Within DFT-r2SCAN, hexagonal Ti₂RhPtGa₂ (P-6m2) (under biaxial strain of +2.4% in the (0001) plane) (remark: doubtful) is found to have a lowest q = 0 optical phonon frequency ν_opt (minus sign if imaginary) of 55.76 cm^-1.
orthorhombic Ca₂Pd₄SiGeP₂ (Amm2) was studied in vdW-DF-cx (remark: doubtful: it includes the strain energy of another functional's geometry), where its ΔHf equals -0.85 eV per atom.
Within MS2, tetragonal CdPbSe₂ (P4/mmm) is found to have a mean atomic volume of 25.9 A^3/atom.
monoclinic Ag₂LuBiTe₄ (P2/m) was studied in DFT-r2SCAN, where its ΔHf equals -0.56 eV per atom.
Within DFT-r2SCAN, cubic CaCu₄In (F-43m) is found to have an a of 7.186 Å, a ρ of 7.322 g cm⁻³, an average nearest-neighbor distance of 2.677 Å, a minimum distance from Cu to its nearest neighbors of 2.525 Å and a longest Cu–X distance (X = first-shell neighbor) of 2.556 Å.
Within DFT-PBEsol, LaPbS2Cl (P21/m) (remark: doubtful) is found to have a harmonic mean of the directional hole effective masses of 1.224 mₑ.
orthorhombic Ta₄PdPt₅ (Amm2) was studied in MACE-MPA-0 (machine-learned potential), where its G_VRH equals 75.37 GPa, its isotropic Young's modulus in the Voigt–Reuss–Hill (VRH) scheme equals 204.1 GPa, its max. Γ phonon freq. (computed cell) equals 170.6 cm^-1, its mixing enthalpy with respect to I4/mmm Ta₂Pd₃ and I4/mmm Ta₂Pt₃ equals -12.54 meV/atom, its Poisson's ratio νH in the Hill approximation equals 0.354 and its longitudinal sound velocity vl (polycrystalline) equals 4.263 km s⁻¹.
Within TM, CsCl-type MnPd (under biaxial strain of -1.2% in the (001) plane) (remark: not the ground state) is found to have a magnetization M of 2.23 Bohr magnetons per atom.
rhombohedral HgAl₄Sb₄S (R3m) was studied in PET-OMat-S (machine-learned potential), where its mean atomic volume equals 29.6 A^3/atom.
CaGa3Al4 (P4/mmm) was studied in DFT-HSE06, where its calculated band gap Eg equals 0.00 eV.
orthorhombic Sn₃Ge₅ (Amm2) was studied in GFN1-xTB (tight binding), where its lowest q = 0 optical phonon frequency ν_opt (minus sign if imaginary) equals 38.44 cm^-1.
Within optB86b-vdW, AgAlSiSe4 (I-4) is found to have a calculated band gap Eg of 1.91 eV.
triclinic TiAgF₆ (P-1) (under biaxial strain of +1.5% in the (001) plane, other dimensions fixed) was studied in HISS, where its magnetization M equals 0.12 Bohr magnetons per atom.
trigonal BaLa₂Se₃ (P-3m1) was studied in DFT-r2SCAN, where its a equals 4.407 Å, its cell length c equals 10.97 Å, its ρ equals 5.869 g cm⁻³ and its average nearest-neighbor distance equals 3.100 Å.
Within rev-vdW-DF2, monoclinic BaSrPb₄Te₆ (C2/m) (-3.6% axial strain along [010] at fixed cross-section) is found to have a calculated band gap Eg of 1.07 eV.
Within r2SCAN0, rhombohedral HgCdSTe (R3m) is found to have a calculated direct band gap of 0.669 eV.